Simulation summary

tetragonal ZrO₂, Ta interstitial (Taᵢ) | r2SCAN (remark: this charge state isn't settled) | distance from the Ta atom to its nearest neighbour, O (charge +1): 2.16 Å
gas-phase dissociative ionization e⁻ + FeCpMe(CO) → FeCp(CO) + CH3⁺ + 2 e⁻ | ωB97M-V//ωB97X-D3(BJ) (remark: not checked against measurements) | thermochemical threshold energy at 0 K: 11.62 eV
non-crystalline InGaZnO₄, O atom (bonded to 1 In and 2 Ga; 2.88 Å from the defect) at an O vacancy holding two H (charge 0; as two H on metals; the missing O was bonded to 3 In and 1 Zn; nearest metals In at 1.8 Å, Zn at 2.0 Å, In at 2.2 Å, In at 2.6 Å and Ga at 3.5 Å) | HSE06 on r²SCAN geometries (remark: such values missed their lab check; a learned potential made the glass; includes a lasting rearrangement of the glass) | quadrupole coupling C_Q of ¹⁷O: 5.57 MHz
Sn replacing Ga near the interface of an amorphous SiO₂ layer on amorphous InGaZnO₄, 6.3 Å deep in a-InGaZnO₄, measured from interface 1 | HSE06 (remark: one site in one model; shallow levels aren't counted) | stable charge across the gap of amorphous InGaZnO4: 1 e
C on B's site beside a vacancy of N in free-standing monolayer h-BN | r²SCAN+rVV10 | most stable charge with Fermi level in mid gap: 0.00 e
amorphous HfO₂ surface with an OH density of 6.7 nm⁻², reaction O-H* + RuCpEt(CO)2 → O-RuEt(CO)2* + CpH (RuCpEt(CO)2 = dicarbonyl(cyclopentadienyl)(ethyl)ruthenium), 1.19 nm² surface unit cell, gas-phase pressure of 10 Pa | transition-state theory on HSE06-D3(BJ)//r²SCAN+rVV10 (remark: not checked against measurements; one patch of a glass that a learned potential made) | Arrhenius activation energy of desorption of the gaseous product (250 °C): 0.62 eV | log10 of the rate constant of desorption of the gaseous product in s⁻¹ (250 °C): 11.4
oxygen-deficient ferroelectric o-phase HfO₂ (Pca2_1), uncompensated, O-site vacancy fraction 6.25%, fully relaxed (zero stress), Hf₃₂O₆₀ supercell, single ferroelectric domain, Voigt axes 1 ∥ long lattice vector and 3 ∥ P counted from fluorite | r²SCAN+rVV10 (remark: not checked against measurements) | elastic constant C11: 395 GPa | elastic constant C22: 384 GPa | elastic constant C33: 334 GPa | elastic constant C23: 115 GPa | elastic constant C13: 109 GPa | elastic constant C12: 149 GPa
EtSH adsorbed on hydroxylated bixbyite Y2O3(111), with 3.1 bridging OH per nm², adsorbed without dissociation, 0.52/nm² | r²SCAN+rVV10 (remark: at best metastable, as a reacted form is lower in r2SCAN+rVV10) | net Bader charge on the adsorbate: -0.06 e | vacuum level shift on adsorption: -0.10 eV